| Compound | Symmetry | Case | Method | Remark | Result | experiment |
|---|---|---|---|---|---|---|
| LiGaSSe | I212121, No. 24 | -2% biaxial strain in the (010) plane | r²SCANh | - | mean atomic volume 21 Å³/atom | - |
| SrCaMgPAs | Cmc21, No. 36 | at 0.5 GPa | HSE06 | - | calculated direct band gap 2.007 eV | - |
| YPt2Al3 | P6/mmm, No. 191 | - | r2SCAN | - | a-axis lattice constant 5.374 Å; unit cell dimension c 4.183 Å; volumetric mass density 8.889 g/cm3; mean distance to the closest neighbouring atom 2.687 Å | YPt2Al3 (YPt2Al3 type, Cmmm): density = 8.93 g/cm³ (single crystal, X-ray density, single-crystal XRD) |
| Mg5CdS6 | Cm, No. 8 | - | LDA | doubtful: it includes the strain energy of another functional's geometry | ΔH_mix relative to CdS (F-43m) and MgS (F-43m) 0.163 meV per atom | - |
| B2CSe | I-42d, No. 122 | - | r2SCAN | - | mean atomic volume 10 Å³/atom | - |
| HfZrCGe | P-6m2, No. 187 | - | r2SCAN | - | basal-plane ρe-ph at 300 K 29.32 micro-ohm cm; phonon contribution to the c-axis resistivity at 300 K 54.73 micro-ohm cm; e-ph coupling constant 0.512; conduction-electron mean free path at 300 K 5.253 nm | - |
| Cs2LiIrO6 | Fm-3m | - | PBEsol | - | calculated band gap 0.4 eV | - |
| Rb2MgI3Cl | Immm, No. 71 | - | r²SCAN+D3(BJ) | - | calculated direct band gap 3.965 eV | - |
| Sr2ZrPdO6 | Fm-3m, No. 225 | - | r²SCAN+D3(BJ) | - | mean atomic volume 13 Å³/atom | - |
| MgSc2O4 | R3m, No. 160 | on the lattice of MgGa2O4 | HSE06 | - | calculated band gap 6.0 eV | - |
| ScNb2Al | P4/mmm, No. 123 | - | LDA (VWN) | doubtful: the average over energy may be far from the value at the Fermi level itself, and can even change the other way | electronic density of states near the Fermi level (within about 0.2 eV) 0.779 states/eV per atom | - |
| SrMo2O4 | I41/amd, No. 141 | - | HSE06 | - | E_form -2.0 eV/atom | - |
| Na2Li2SSe | P4mm, No. 99 | - | PET-OMat-S (machine-learned potential) | - | GH 22.67 GPa; Hill-averaged Young's modulus 55.09 GPa; elastic constant C11 71.11 GPa; elastic constant C12 6.06 GPa; elastic constant C13 19.01 GPa; elastic constant C33 59.47 GPa | - |
| Y4NbV3Si4 | I-42m | on the lattice of Sc4NbV3Si4 | PBEsol | - | spin polarisation in the vicinity of the Fermi level 1.84 %; highest spin magnetic moment among all atomic sites 0.138 μ_B | - |
| H2InIBr4 | P1, No. 1 | - | rVV10 | - | electron band mass 0.50 m0 | - |
| CdZrZn | P4/nmm, No. 129 | - | SOGGA11 | - | mean atomic volume 21 Å³/atom | - |
| ZrIrBi | F-43m | - | LDA | without LO-TO splitting | highest phonon wavenumber at q = 0 (without LO–TO splitting) 187 cm^-1 | - |
| Rh3Cu6InSn2 | C2/m | +1.5% shear strain between [010] and [100] | optB88-vdW | - | electronic density of states near the Fermi level (within about 0.4 eV) 0.375 states/eV per atom | - |
| MoAl | Cm, No. 8 | - | AM05 | - | electronic density of states near the Fermi level (within about 0.2 eV) 0.702 states/eV per atom | - |
| LiZrRuP | F-43m, No. 216 | - | PBEsol | - | E_form -0.7 eV/atom | - |
| Ca3Ag2 | Immm, No. 71 | - | PBEsol | - | electronic density of states near the Fermi level (within about 0.2 eV) 0.741 states/eV per atom; GH 13.54 GPa; Hill-averaged Young's modulus 35.87 GPa; direction-averaged Drude plasma frequency 4.514 eV; direction-averaged ρλ 13.97 10⁻¹⁶ Ω m²; Poisson's ratio (Voigt–Reuss–Hill average) 0.324 | - |
| Zr2Se | P-3m1 | on the lattice of Zr2S | mBEEF | - | electronic density of states near the Fermi level (within about 0.2 eV) 0.330 states/eV per atom; average electron speed at the Fermi level 3.283 10⁵ m/s | - |
| NiAu7 | Fm-3m, No. 225 | - | MS-B86bl | - | E_form 0.1 eV/atom | - |
| K2Na2MgZn3P4 | Fmm2, No. 42 | +1% uniaxial strain along [100] | DD-RSH-CAM | - | calculated band gap 1.8 eV | - |